PBEsol gives the (100) surface plane of D022 vanadium trialuminide (3.7 Å slab) a magnetic moment per atom of 0.4 μB per atom.